initially bare Al(100), after adsorbing 9.4 I per nm², reaction 1/2 I2(g) → I(surface), 1.27 nm² cell by r2SCAN+rVV10 (remark: this method missed its lab check; a rebuilt layer, which a real surface needn't reach) → average reaction energy from zero to this coverage -1.45 eV, average ΔE of reaction over the coverage range from 6.3 per nm² to the present coverage -1.18 eV
H/InN(0001), with the reaction site excluded from the H coverage, reaction C2H5* + H* → C2H6(g) (recombinative desorption) at two neighbouring top atoms (In-C2H5 and In-H), H on three top atoms in four, 1.30 nm² cell by RPBE//r2SCAN+rVV10 (remark: r2SCAN+rVV10 missed its lab check on barriers; its electronic state is in doubt) → reverse activation barrier measured from the adsorbed final state 1.73 eV
cubic aluminum arsenide (space group F4̄3m), Al-site Cu at the 90° As-core Shockley partial, Burgers vector 1/6⟨112⟩, line along ⟨110⟩, glide plane (111), core structure: glide set, with the double-period reconstruction, one defect per 16.1 Å of line by DFT (r2SCAN) → nearest-neighbor distance of Cu at the dislocation core, charge state -2 2.37 Å, Löwdin charge on Cu at the dislocation core in charge state -2 0.74 e, distance from the dislocation core center to the most stable site, q = -2 0.8 Å, excess Voronoi volume, in the undecorated dislocation core, of the lowest-energy site for defect charge -2 2.6 %
normal spinel magnesium aluminate, iron at an interstitial site, with the pure elements as reservoirs by rev-vdW-DF2 with HSE06 band edges (remark: a lower state may be missing; not checked against measurements) → defect formation enthalpy with the Fermi energy at midgap 5.18 eV, defect charge state q (EF at midgap) 2 e
perovskite-phase SrZrO₃ with Sn occupying 2 of the Zr sites in 8 formula units, one quasi-random cell, stress-free, space group P21/m, pseudocubic axes a ≤ b ≤ c by PBEsol on r2SCAN+rVV10 geometries (remark: not checked against measurements) → average a-axis dynamical effective charge of zirconium 5.95 e, average Born dynamical charge of Zr along b 5.80 e, mean cc component of the Born effective charge tensor of Zr 5.77 e, average a-axis dynamical effective charge of oxygen -2.67 e, average Born dynamical charge of O along b -2.67 e, mean cc component of the Born effective charge tensor of O -2.67 e
amorphous In-Ga-Zn oxide (In:Ga:Zn = 2:3:1), O atom (bonded to 3 Ga at 1.87 to 1.91 Å), defect-free, quenched sample 3 by r2SCAN with semicore states (remark: such values missed their lab check; a learned potential made the glass) → ¹⁷O quadrupolar coupling constant C_Q 6.07 MHz
the reaction Ir(EtCp)(cod)* → Ir(cyclo[CCH2CH2CHCHCH2CH2CH])(EtCp)* + H* on Ir(111) precovered with 5.6 CO per nm², 1.61 nm² cell, cod: 1,5-cyclooctadiene by rev-vdW-DF2 (remark: this method missed its lab check on clean surfaces' barriers; the barrier may be too high, as the path starts above the reactants' lowest state; any barrier to entering the layer is left out) → TS energy vs. gas-phase reactant -0.32 eV
amorphous gallium zinc oxide with an atomic Ga:Zn ratio of 5:1, O atom (bonded to 3 Ga; to 3 Ga and 1 Zn without the defect; 2.87 Å from the defect) at an O vacancy holding two H (charge 0; as two H on metals; the missing O was bonded to 3 Ga; nearest metals Ga at 1.7 Å, Ga at 1.9 Å, Ga at 2.1 Å, Zn at 2.9 Å and Ga at 3.0 Å) by LAK on r2SCAN geometries (remark: such values missed their lab check; a learned potential made the glass) → ¹⁷O quadrupolar coupling constant C_Q 4.53 MHz